Formula, Space group, System, Theory, Remark, Result
AlAs, F-43m, "C on As's site at the Al core of the 30° Shockley partial, Burgers vector 1/6⟨112⟩, line along ⟨110⟩, glide plane (111), core structure: glide set, with its core atoms paired along the line, one defect per 16.1 Å of line", HSE06 on r2SCAN geometries, "not checked against measurements; includes the potential of a charged line, which depends on the cell", "transition level above the bulk valence band (+1/-1, at the core) 1.31 eV"
polar orthorhombic (Pca21) Hf0.5Zr0.5O2, -, "clamped to the polar phase's (011) plane at -1% biaxial strain, in its own lowest orientation, one quasi-random Hf16Zr16O64 cell", HSE06 on r2SCAN+rVV10 geometries, not checked against measurements, computed band gap 5.7 eV
reaction Hf(CH3O)(MeCp)2(NH)* → Hf(CH3O)(MeCp)2* + NH* on Hf/N-terminated HfN(100), -, -, rev-vdW-DF2, this method puts whole depositions too far uphill, reaction energy (each species adsorbed separately) 1.09 eV
3C-SiC, F-43m, "Fe atom occupying a Si lattice site (Fe_Si), net spin 4 μB at charge 0 and 5 μB at charge -1", HSE06 hybrid DFT, "such barriers missed their lab check, and real ones can be far lower", classical capture barrier from the configuration-coordinate curves (electron capture at charge 0) 0.72 eV; Marcus capture barrier (electron capture at charge 0) 0.84 eV; Marcus capture barrier (hole capture at charge -1) 0.41 eV
Ga2O3, R-3c, "corundum-type structure, in tension along [10-10], other stresses relaxed", r2SCAN meta-GGA, -, "transverse strain (perpendicular to the load and to [-12-10], at 1% tensile strain) -0.2 %; transverse strain (perpendicular to the load and to [-12-10], at 2.5% tensile strain) -0.5 %; transverse strain (perpendicular to the load and to [-12-10], at 5% tensile strain) -0.8 %; transverse strain (perpendicular to the load and to [-12-10], at 7.5% tensile strain) -1.0 %; transverse strain (perpendicular to the load and to [-12-10], at 8.8% tensile strain) -0.9 %; transverse strain (perpendicular to the load and to [-12-10], at 10% tensile strain) -0.7 %"
additional W atom in phosphosilicate glass (PSG) containing one P atom for every eight Si atoms, -, "charge +3, Fermi level at mid-gap, mean over cells' lowest sites", r2SCAN meta-GGA, not checked against measurements; the glass is a bond-switching model, solution energy (against bulk W) 8.07 eV; solution energy (against a free W atom) 0.14 eV
hydroxylated wurtzite ZnO(0001) with a bridging OH density of 5.6 × 10¹⁴ cm⁻², -, "surface Zn atom (bonded to 3 O, and to O of the adsorbate; 1.2 Å below the adsorbate-free surface's top heavy atom) beside the adsorbed product of the step O-H* + AlMe2(OiPr) → O-AlMe(OiPr)* + CH4, coverage 0.92 per nm²", PBEsol ΔSCF on r2SCAN+rVV10 geometries, "its lab check passed, but had no case like this; the slab has an unscreened polarization field; the slab's own field lowers the top's lines by roughly 0.2 eV against the substrate's; its calibration, in a metal, may not carry over; the product may have lower forms", "core-level Zn 2p3/2 binding energy (from the vacuum level of the adsorbate-free surface, calibrated to one measured line) 1024.46 eV"
ordered Hf0.5Zr0.5O2, Pc, "Sc–Sr complex (Sc_Hf–Sr_Hf), polar orthorhombic phase, Hf and Zr in alternate (001) planes, charge 0, spin 1/2, about C1 symmetry, nucleus: O with 2 Hf at 2.04 to 2.13 Å and 1 Zr at 2.16 Å, 4.56 Å from the atom with the most spin", r2SCAN on HSE06 geometries, "a lower, rearranged state exists", quadrupole coupling eQVzz/h of ¹⁷O 1.25 MHz; net spin on the atom (in its Voronoi cell) 0.023 electrons
SiH2(NEt2)2 adsorbed on bare GaN(10-10), -, "coverage 0.55 per nm², intact", RPBE-D3//r2SCAN+rVV10, "not checked against measurements; partly dissociated, with a bond stretched by over 18%", adsorption energy (negative if bound) -3.36 eV
MgO, Fm-3m, "Ga on Mg's site next to interstitial H, charge -1, spin 1/2, about C3v symmetry, nucleus: Mg with 6 O at 2.01 to 2.12 Å, 4.29 Å from the atom with the most spin, mean of 3 alike", r2SCAN on HSE06 geometries, this charge is never the stable one; the isotropic part lacks core polarization, isotropic ²⁵Mg hyperfine coupling a -7.44 MHz; axial ²⁵Mg hyperfine coupling b (A∥ = a + 2b) -0.41 MHz
(001) facet of monoclinic ZrO2 hydroxylated to 7.5 bridging OH sites per nm², -, "band of the antisymmetric Si-C stretch of CH3 bonded to Si (mixed with the rock of CH3 bonded to Si; one mode per cell) at the reacting site after the step O-H* + SiMe3(NMe2) → O-SiMe3* + HNMe2, 1.1 nm² cell", r2SCAN+rVV10, not checked against measurements; the product may have lower forms, "infrared intensity (per cell, field normal to the surface) 0.0 km/mol"
conversion of adsorbed Rh(acac)3 into adsorbed Rh(acac)2 plus adsorbed acac on Rh(111) covered beforehand with 1.3 acac per nm², -, "1.57 nm² cell, acac: acetylacetonate", harmonic transition-state theory on optB88-vdW//rev-vdW-DF2, "the same calculation in rev-vdW-DF2 missed its lab check on clean surfaces' barriers; DFT didn't follow the whole path; may be too fast, as any rise to the separated fragments isn't counted; further bonds break past the saddle", log10 of the forward rate constant in s⁻¹ (200 °C) -5.4; log10 of the forward rate constant in s⁻¹ (300 °C) -1.9; log10 of the forward rate constant in s⁻¹ (400 °C) 0.5
short-circuited Ag(111)/Hf0.5Zr0.5O2(001)/Ag(111) capacitor with a polar Pca2_1 film, -, "8 cation planes thick, ordered alloy, fcc Ag strained to fit the film, abrupt single-domain model, polarization counted from cubic fluorite, polarized from bottom to top, with one O moved from the film's outermost layer into the electrode at the top interface, one per 79 Å², neutral cell, planes counted from the interface that the polarization points away from", r2SCAN+rVV10, not checked against measurements, density of states at the Fermi level in cation plane 1 0.020 per eV per cation; density of states at the Fermi level in cation plane 2 0.0015 per eV per cation; density of states at the Fermi level in cation plane 3 0.00012 per eV per cation; density of states at the Fermi level in cation plane 4 2e-05 per eV per cation; density of states at the Fermi level in cation plane 5 7e-05 per eV per cation; density of states at the Fermi level in cation plane 6 0.00079 per eV per cation
"Hf(NEtMe)4 adsorbed on hydroxylated bixbyite In2O3(111), with 3.4 bridging OH per nm²", -, "coverage 0.56 per nm², intact", ωB97M-V//r2SCAN+rVV10, "not checked against measurements; at best metastable, as a reacted form is lower in r2SCAN+rVV10; a bond of the surface opens", adsorption energy (negative if bound) -1.99 eV
GaSb, -, Br atom occupying a Sb lattice site (Br_Sb), DD-RSH-CAM, an unsure finite-size correction, emission width at 300 K (hole capture at charge +1) 0.20 eV
TiSi2, Cmcm, "diffusion of interstitial Cl, on the way Cl takes a site of Si and pushes that atom out, at the highest saddle for diffusion in three dimensions, Cl next to 3 Si and 4 Ti, host Si displaced off the lattice sites", r2SCAN meta-GGA, -, vibrational energy ħω of Cl in the fixed host (lower of two modes across the path) 35 meV; vibrational energy ħω of Cl in the fixed host (higher of two modes across the path) 43 meV
gaseous SF5Cl, -, name: chloropentafluorosulfur, G0W0@ωB97X-D3(BJ)//ωB97X-D3(BJ), -, "binding energy of occupied level 7 (counted from the highest, with levels of like energy grouped) 18.1 eV; binding energy of occupied level 8 (counted from the highest, with levels of like energy grouped) 18.9 eV; binding energy of occupied level 9 (counted from the highest, with levels of like energy grouped) 19.4 eV"
gaseous AlMe2(NH3), -, name: amminedimethylaluminium, binary-encounter-Bethe (BEB) theory on G0W0 levels//ωB97X-D3(BJ), not checked against measurements, electron energy at the peak of the ionization cross section 62 eV
bare AlN(10-10), -, "ordered monolayer of the carboxylic acid C13H23F3O2 (R-COOH → RCOO* + H*, R = 12,12,12-trifluorododecyl, H* on a surface anion), 2.59 molecules per nm², 2 per cell", optB88-vdW on rev-vdW-DF2 geometries, not checked against measurements, "reaction energy per molecule (from the uncoated surface and the gas, negative if favourable) -5.93 eV"
gaseous InMe3(NCMe), -, name: (acetonitrile)trimethylindium, binary-encounter-Bethe (BEB) theory on G0W0 levels//ωB97X-D3(BJ), not checked against measurements, total electron-impact ionization cross section at 10 eV 0.630 Å²; total electron-impact ionization cross section at 12 eV 1.46 Å²; total electron-impact ionization cross section at 15 eV 3.89 Å²; total electron-impact ionization cross section at 20 eV 8.56 Å²; total electron-impact ionization cross section at 30 eV 15.4 Å²; total electron-impact ionization cross section at 50 eV 20.9 Å²
Al2O3-covered 4H-SiC(0001), -, O atom (bonded to 3 Al at 1.76 to 1.94 Å; 5.4 Å from the defect's centre; 2.9 Å into the amorphous Al2O3 from the interface at the Si face (0001) of 4H-SiC) at interstitial H (charge +1; 4.0 Å into the amorphous Al2O3 from the interface at the Si face (0001) of 4H-SiC) in a stack, HSE06 ΔSCF, atoms' shifts narrowly missed their lab check; one small model of the interface, core-level O 1s binding-energy shift (relative to the mean line inside the amorphous Al2O3 without the defect) -0.38 eV
As vacancy near the HfO2/Ga-terminated GaAs(001) interface, -, "4.7 Å into the GaAs from interface 1, the upper cation-terminated (001) face of GaAs against HfO2, at a site bonded to 4 Ga, Fermi level at the VBM of GaAs, against grey As", r2SCAN meta-GGA, one site in one model; the defect moves or rebonds away from this site; not checked against measurements, formation energy (charge -3) 5.56 eV
gaseous NbF5(NMe3)⁻, -, "doublet, anion of: pentafluoro(trimethylamine)niobium", ωB97X-D3(BJ), -, zero-point energy 3.643 eV
Ti_Si near the Si4O5N2/Si(001) interface, -, "1.5 Å into the amorphous Si4O5N2 from interface 2, at a site bonded to 1 N + 3 O", r2SCAN meta-GGA, one site in one model; shallow levels aren't counted, stable charge across the gap of Si 0.00 e
CH3CH(CH3)NH2* on Al/Cu-terminated θ-CuAl2(101), -, -, detailed balance with unit sticking on rev-vdW-DF2, this method missed its lab check on binding energies, log10 of the desorption rate constant in s⁻¹ (200 °C) 5.3; log10 of the desorption rate constant in s⁻¹ (300 °C) 7.3; log10 of the desorption rate constant in s⁻¹ (400 °C) 8.6
(-111) facet of monoclinic HfO2 hydroxylated to 2.3 terminal and 2.3 bridging OH sites per nm², -, "band of the bend of OH bonded to Al and Hf (mixed with the Al-C stretch of CH3 bonded to Al and Hf; the lower in wavenumber of 2 such; one mode per cell) at the reacting site after the step O-H* + AlMe3 → O-AlMe2* + CH4, 1.3 nm² cell", r2SCAN+rVV10, such values missed their lab check in r2SCAN+rVV10; the product may have lower forms, harmonic wavenumber 554 cm-1
am-Al2O3 with a surface OH concentration of 7.2 per nm², -, "C atom (in C16H41HfN4; bonded to 3 H and C; one of 8 alike) of reacted Hf(NEt2)4 (turned into C16H41HfN4 (with H from the slab, on O)), coverage 0.45 per nm²", r2SCAN ΔSCF on r2SCAN+rVV10 geometries, "not checked against measurements; one small patch, and a learned potential made the glass; the surface is metastable, as it has a lower form; other products may be lower", core-level C 1s binding-energy shift (relative to C bonded to 3 H and C in gaseous Hf(NEt2)4) -0.14 eV; initial-state part of the C 1s shift (relative to C bonded to 3 H and C in gaseous Hf(NEt2)4) 0.32 eV; final-state (screening) part of the C 1s shift (relative to C bonded to 3 H and C in gaseous Hf(NEt2)4) -0.46 eV
diffusion of the pair of substitutional Cu and a vacancy on Si sites along the (114)[1-10] symmetric tilt grain boundary in C11b MoSi2, -, -, RPBE, not checked against measurements, "migration barrier (along [1-10]) 1.55 eV; migration barrier (along [22-1]) 3.58 eV; migration barrier in the easiest direction minus the bulk's 1.06 eV; migration barrier in the easiest direction minus the bulk's, plus the segregation energy -2.30 eV"
C on O's site in a stack of monoclinic HfO2(001) between TiN(111) electrodes, -, "1.4 Å from the electrode's outer plane at interface 1, at a site bonded to 2 Hf + 1 Ti, 6.3×10¹³ per cm²", LAK, one site in one model; the defect moves or rebonds away from this site; not checked against measurements, formation energy at the electrode's Fermi level (against graphite and O2 molecules) 4.87 eV
Al2O3/Al0.25Ga0.75N(0001) interface, -, O atom (bonded to 2 Al at 1.77 Å and 1 Ga at 2.01 Å; 2.3 Å from the defect's centre; 0.9 Å into the amorphous Al2O3 from the interface at the Ga face (0001) of Al0.25Ga0.75N) at interstitial H (charge -1; 0.3 Å into the amorphous Al2O3 from the interface at the Ga face (0001) of Al0.25Ga0.75N) in a stack, HSE06 ΔSCF, atoms' shifts narrowly missed their lab check; one small model of the interface; the glass has partly ordered, core-level O 1s binding-energy shift (relative to the mean line inside the amorphous Al2O3 without the defect) -0.92 eV
ordered AlSb0.125As0.875, F-43m, "W at an interstitial site (W_i), an ordered alloy, with the pure elements as reservoirs", rev-vdW-DF2 with HSE06 band edges, a lower state may be missing; not checked against measurements, formation energy with Fermi level in mid gap 4.00 eV; most stable charge with Fermi level in mid gap 1 e
(NH2 + H)/Si(100)-(2×1) with one pair on every dimer and all pairs oriented alike along the row, -, "band of the antisymmetric N-H stretch of NH2 bonded to Si (2 modes per cell) at the reacting site before the step N-H* + Hf(NEtMe)4 → N-Hf(NEtMe)3* + HNEtMe, 1.2 nm² cell", DFT (PBEsol), -, harmonic wavenumber (intensity-weighted mean) 3485 cm-1